Calculated properties

1. clean Si(001)-2×1 whose outermost atomic layer is As, neutral Sb atom on Si's site, 2.36 nm² supercell: RPBE//r2SCAN+rVV10 (remark: r2SCAN+rVV10 missed its lab check) energy of the atom in the second layer relative to the ninth layer -0.31 eV, segregation energy from the ninth to the third atomic layer (between the dimer rows), negative if favourable -0.10 eV, energy change on moving the atom from the ninth to the fourth layer, between dimer rows -0.10 eV, E(layer 4, under a dimer row) − E(layer 9) 0.16 eV, segregation energy to the 6th atomic layer from the 9th (negative = energetically favored) 0.00 eV